Simulation summary

Compound  System  Method  Remark  Result
inward diffusion of H at the Ru(10-11) surface  the most weakly bound atom of an adsorbed layer of 15.1 H atoms/nm² (10 per cell), with the others left on the surface, from its most stable site on the surface to that up to 2.15 Å deep  RPBE on rescaled rev-vdW-DF2 geometries  not checked against measurements; the saddle leads to a state with another adatom moved  ZPE-uncorrected overall barrier 1.22 eV
O vacancy near the o-HfO2(100)/a-SiO2 interface  0.3 Å into the orthorhombic HfO2 from interface 2, at a site bonded to 2 Hf + 1 Si  HISS  one site in one model; a nearby site is lower; a lower state of another sort isn't counted; the same calculation in HSE06 missed its lab check  effective correlation energy U_eff at charge state 0 2.72 eV